Calculated properties

HSE06 on r²SCAN geometries gives an O atom (of a hydroxyl; neighbours Ga at 1.96 Å (which has 4 O), Zn at 2.16 Å (4 O), Ga at 2.17 Å (5 O); H at 0.984 Å; 0.98 Å from the defect) at interstitial H (charge -1; as a hydroxyl; nearest metals Zn at 2.3 Å, Ga at 2.3 Å, Ga at 2.5 Å, Ga at 2.6 Å and Zn at 2.9 Å) in non-crystalline InGaZnO₄ (remark: such values missed their lab check; a learned potential made the glass; it may ionize in a larger cell; metals trap two of the electrons, and in HSE06 such forms are almost never as stable as charge +1; the sign means little, as η is near 1) a C_Q(¹⁷O) of -4.26 MHz and an asymmetry parameter η of the electric field gradient tensor of 0.92.
ωB97M-V//r²SCAN+rVV10 gives O₂ on amorphous SiO₂ bearing 4.1 nm⁻² F (coverage 0.69 per nm², intact) (remark: not checked against measurements; one small patch, and a learned potential made the glass; the surface is metastable, as it has a lower form) an electronic adsorption energy ΔE_ads, exothermic negative of -0.20 eV.